Calculated properties

Li2PtH6 (space group Fm-3m), +2% uniaxial strain along [110], other dimensions held | HSE06 hybrid DFT | average nearest-neighbor distance 1.791 Å | shortest H–X distance (X in the first shell) 1.630 Å | distance from hydrogen to the furthest atom in its first coordination sphere 1.630 Å
orthorhombic Ti3Nb2Ru3 (space group Cmmm), [010], [100] shear strain component = +1.5% | r2SCAN meta-GGA | average nearest-neighbor distance 2.668 Å | shortest Ru–X distance (X in the first shell) 2.665 Å | distance from ruthenium to the furthest atom in its first coordination sphere 2.744 Å
tetragonal MgCd4STe4 (space group I-4m2), keeping the MgHg4STe4 lattice | DFT (PBEsol) | average nearest-neighbor distance 2.740 Å | ⟨d⟩ from the Cd site to its 4 NNs 2.758 Å
Sc2O3 (space group C2/m), +2.4% shear strain between [001] and [010] | r2SCAN meta-GGA | average nearest-neighbor distance 2.036 Å | shortest Sc–X distance (X in the first shell) 2.001 Å | distance from scandium to the furthest atom in its first coordination sphere 2.372 Å
Y5Ge2O12 (space group C2/m), -3.6% uniaxial strain along [100], other dimensions held | r2SCAN meta-GGA | average nearest-neighbor distance 2.045 Å | shortest Y–X distance (X in the first shell) 2.218 Å | distance from yttrium to the furthest atom in its first coordination sphere 2.363 Å
rhombohedral Ga7NAs6 (space group R3m), keeping the In7NAs6 lattice | r2SCAN meta-GGA | average nearest-neighbor distance 2.507 Å | mean first-shell distance at the Ga site 2.581 Å
cubic V6RhGa (space group Pm-3), (110) in-plane biaxial strain of -2.25%, no out-of-plane cell relaxation | r2SCAN meta-GGA | average nearest-neighbor distance 2.390 Å | shortest Ga–X distance (X in the first shell) 2.609 Å | distance from gallium to the furthest atom in its first coordination sphere 2.646 Å
orthorhombic Ga2AlN2P (space group Imm2), (010) in-plane biaxial strain of +1%, no out-of-plane cell relaxation | r2SCAN meta-GGA | average nearest-neighbor distance 1.998 Å | shortest Ga–X distance (X in the first shell) 1.981 Å | distance from gallium to the furthest atom in its first coordination sphere 2.046 Å
tetragonal Sc2ZrPd (space group P4/mmm), (001) in-plane biaxial strain of +1%, no out-of-plane cell relaxation | r2SCAN meta-GGA | average nearest-neighbor distance 2.950 Å | shortest Zr–X distance (X in the first shell) 3.217 Å | distance from zirconium to the furthest atom in its first coordination sphere 3.354 Å
trigonal Ni2AgCuAl6 (space group P3m1), [0001], [11-20] shear strain component = +3% | r2SCAN meta-GGA | average nearest-neighbor distance 2.408 Å | shortest Cu–X distance (X in the first shell) 2.430 Å | distance from copper to the furthest atom in its first coordination sphere 2.907 Å
orthorhombic Mg2AsN3 (space group Cmc21), [100], [001] shear strain component = +3.38% | HSE06 hybrid DFT | average nearest-neighbor distance 1.872 Å | shortest As–X distance (X in the first shell) 1.754 Å | distance from arsenic to the furthest atom in its first coordination sphere 1.851 Å
hexagonal NbCo2 (space group P63/mmc), (0001) in-plane biaxial strain of +1.6%, no out-of-plane cell relaxation | DFT (PBEsol) | average nearest-neighbor distance 2.496 Å | shortest Co–X distance (X in the first shell) 2.362 Å | distance from cobalt to the furthest atom in its first coordination sphere 2.425 Å
rhombohedral ZnSc4As4S (space group R3m), uniaxial strain ∥ [11-20]: -1.5%, transverse dimensions constant | r2SCAN meta-GGA | average nearest-neighbor distance 2.531 Å | shortest As–X distance (X in the first shell) 2.390 Å | distance from arsenic to the furthest atom in its first coordination sphere 2.647 Å
TaPtTe5 (space group Cmcm), +3% biaxial strain in the (010) plane, other dimensions held | r2SCAN+D3(BJ) | average nearest-neighbor distance 2.754 Å | shortest Ta–X distance (X in the first shell) 2.852 Å | distance from tantalum to the furthest atom in its first coordination sphere 2.988 Å
NiAs-type MgTe (space group P63/mmc), +4.5% biaxial strain in the (0001) plane, other dimensions held | HSE06 hybrid DFT | average nearest-neighbor distance 3.054 Å | shortest Te–X distance (X in the first shell) 3.054 Å | distance from tellurium to the furthest atom in its first coordination sphere 3.054 Å
Ru3Mo4 (space group I4/mmm), on the lattice of W3Mo4 | r2SCAN meta-GGA | average nearest-neighbor distance 2.654 Å | ⟨d⟩ from the Ru site to its 8 NNs 2.768 Å